## amorphous InGaZnO4 of low density (4.75 g/cm³), O atom (bonded to 1 In, 1 Ga and 2 Zn; 2.98 Å from the defect) at an O vacancy holding one H (charge +1; as H on metal; the missing O was bonded to 1 In, 1 Ga and 2 Zn; nearest metals Zn at 1.7 Å, Zn at 1.9 Å, Ga at 2.2 Å, In at 2.5 Å and Zn at 3.1 Å)
HSE06 on r2SCAN geometries results
remark: such values missed their lab check; a learned potential made the glass
C_Q (e²qQ/h) of ¹⁷O: 3.11 MHz